Simulation summary

Hf1 N2 Zn1 (P3m1) was studied in r²SCANh, where its magnetic moment per atom equals 0.0 μB/atom.

Mg15Hf48MnN16 (Fmm2) was studied in r2SCAN (remark: the magnetic order is undecided), where its magnetic moment per atom equals 0.0 μB/atom.